DFT results

Crystal	Case	Theory	Nearest-neighbor distance from the molecule's O to surface Zr [Å]	Nearest-neighbor distance from the molecule's H to surface O [Å]	Relative lengthening of the molecule's most elongated O-H bond upon adsorption [%]	net molecular charge in the adsorbed state (Bader partitioning) [e]
hydroxylated monoclinic ZrO2 (-111) surface with a bridging OH density of 4.5 nm⁻²	H2O adsorbed on a full inhibitor layer of butanal (bound by butanal + H* → C4H9O*; 3.0 per nm²), in-plane cell area 1.33 nm²	r2SCAN+rVV10	2.35	1.62	5	0.00